Compound; Symmetry; System; Method; Remark; Result
ZrHf2Se6; P-31m, no. 162; 2D form, layer count 3; PBE+D3(BJ); -; calculated band gap 0.30 eV
Co6Fe (11-20); R-3m, no. 166; 6.1 Å thick film; PBEsol; -; work function 4.53 eV
rock-salt zinc(II) oxide (110); -; 9.2 Å thick film; PBE; -; surface energy 1.38 J/m²
ordered Sn0.25Ge0.25Si0.5O2; C2, no. 5; -; PBE+D3(BJ); -; "hole mass (harmonic mean over directions) 2.734 m_e; energy of mixing from SnSiO4 and GeSiO4 in the C2221 structure 1.250 meV/atom"
Cd2BeSSe2; Imm2, no. 44; -; PBEsol; doubtful; hole mass (harmonic mean over directions) 0.281 m_e
MoSeTe; P-6m2, no. 187; Br_{Se} center, 1/8 substitution; B3LYP; doubtful: the step to a band edge, which was taken from another method's bands, may not hold here; "calculated widest gap near the Fermi level 0.713 eV; calculated gap between filled and empty levels 0.713 eV"
AlCu5 (001); P2/m, no. 10; 6.3 Å thick film; PBE; -; density of states within about 0.2 eV of the Fermi level 0.339 states/eV per atom
CoHfSi; F-43m, no. 216; -; PET-OMat-S (machine-learned potential); -; formation energy -0.58 eV per atom
cesium monoxide (11-20); R-3m, no. 166; 12.8 Å thick film; r²SCAN; doubtful: it includes the strain energy of another functional's geometry; surface energy 0.20 J/m²
silicon dioxide; P6322, no. 182; neutral Li_{i} center, Si-rich case, periodic cell with 36 atoms; PBE; -; formation energy 1.71 eV
Ru2TaTi (110); P4/mmm, no. 123; 8.7 Å thick film; LDA; doubtful: it includes the strain energy of another functional's geometry; surface energy 2.71 J/m²
AlGa2PAs2 (11-20); P3m1, no. 156; 4.0 Å thick film; PBE; -; ionization energy 5.48 eV